First-principles data

Task: estimate the HSE06 result for Cr interstitial migration in ZrO2 (zirconium dioxide) (monoclinic, 3+ charge state, unpaired electrons: 3) (remark: this method missed its lab check).
Answer: migration barrier (along [1 0 1]) 2.21 eV

Q: What does HSE06 on a learned potential's paths give for O vacancy diffusion in Hf3ZrO8 [P1, #1] (ion charge: -2, path: the easiest)?
A: The migration barrier is 0.64 eV.

Task: estimate the r2SCAN result for Hf migration by the interstitial mechanism in Y2O3 [Ia-3] (bixbyite, charge +4) (remark: r2SCAN's barrier changed by -0.49 eV from the smaller supercell to the larger, so it may not be converged in the cell's size; In r2SCAN a form with the displaced host atom further from the guest, or the host further rearranged, lies up to 0.4 eV below the lowest compact form).
Answer: migration barrier (in all three dimensions) 1.76 eV

Q: What does HSE06 give for He migration by the interstitial mechanism in AlN (wurtzite, charge 0) (remark: this method missed its lab check)?
A: The migration barrier (along [0 0 1]) is 1.74 eV.

Q: What does CCSD(T) embedded in RPA+ give for Sn migration by the interstitial mechanism in InP (zinc-blende, charge 0)?
A: The migration barrier (in all three dimensions) is 0.78 eV.

Task: estimate the RPA+ on HSE06's orbitals result for Co interstitial migration in WSe2 (tungsten diselenide) (bulk 2H, 1+ charge state, unpaired electrons: 2) (remark: this method missed its lab check).
Answer: migration barrier (within the (0 0 1) plane) 0.66 eV

Task: estimate the RPA+ on HSE06's orbitals result for Cu migration by the interstitial mechanism in GaN (wurtzite, charge +1) (remark: this method missed its lab check).
Answer: migration barrier (within the (0 0 1) plane) 0.80 eV

Task: estimate the r2SCAN on a learned potential's paths result for Mg interstitial migration in rock-salt magnesium sulfide (ion charge: 2, path: the easiest).
Answer: migration barrier 0.57 eV

Q: What does RPA+ on r2SCAN's orbitals give for Ru interstitial migration in HfO2 (hafnia) (monoclinic, 1+ charge state, unpaired electrons: 1) (remark: this method missed its lab check)?
A: The migration barrier (within the (1 0 0) plane) is 3.47 eV.

Task: estimate the HSE06 result for migration of the Nb_Ge–V_Ge pair in GeO2 (germania) [P42/mnm, #136] (rutile, 3- charge state).
Answer: migration barrier (along [0 0 1]) 4.17 eV and top of the highest hop in which the guest moves 3.22 eV

Task: estimate the HSE06 on a learned potential's paths result for Li vacancy diffusion in Li4Ta3NbO12 [R3, #146] (ion charge: 1, path: the easiest).
Answer: migration barrier 1.22 eV

Task: estimate the HSE06 result for K interstitial migration in C (carbon) [Fd-3m, #227] (diamond-cubic, 1+ charge state).
Answer: migration barrier (in all three dimensions) 2.62 eV

Task: estimate the HSE06 result for migration of the Si_B–V_B pair in BN (boron nitride) (zinc-blende, 2- charge state) (remark: this method missed its lab check).
Answer: migration barrier (in all three dimensions) 3.87 eV

Q: What does HSE06 on a learned potential's paths give for Zn vacancy diffusion in Zn3BeS4 [I-42m, #121] (ion charge: 2, path: the easiest)?
A: The migration barrier is 1.08 eV.

Task: estimate the r2SCAN result for Sn migration by the vacancy mechanism in TiO2 [P42/mnm] (rutile, on Ti's site, paired with a vacancy of Ti, charge -4).
Answer: migration barrier (along [0 0 1]) 2.23 eV, top of the highest hop in which the guest moves 2.23 eV and upper bound on the migration barrier (in all three dimensions) 2.38 eV

Task: estimate the HSE06 result for Ge interstitial migration in In2O3 (indium(III) oxide) [Ia-3, #206] (bixbyite, 4+ charge state) (remark: r2SCAN's barrier changed by -0.67 eV from the smaller supercell to the larger, so it may not be converged in the cell's size).
Answer: migration barrier (in all three dimensions) 1.16 eV